At the r2SCAN level, Zn₂CuIr (Cmmm, No. 65) shows a plasma frequency of 6.57 eV, a rms Fermi velocity of 9.52 ×10⁵ m/s, a resistivity times mean free path of 11.0 ×10⁻¹⁶ Ω m², a lowest plasma frequency of 4.89 eV, a highest plasma frequency of 7.87 eV and a resistivity times mean free path along best axis of 7.76 ×10⁻¹⁶ Ω m².
At the r2SCAN+U shifted to the HSE06 gap level, FeZnGeO₄ (P4₁22, No. 91) shows a refractive index at long wavelengths of 1.97, an electronic permittivity of 3.88, a refractive index at 589 nm of 2.02, a birefringence at long wavelengths of 0.008, a birefringence at 589 nm of 0.011 and an onset of direct absorption at 1 per μm of 3.47 eV.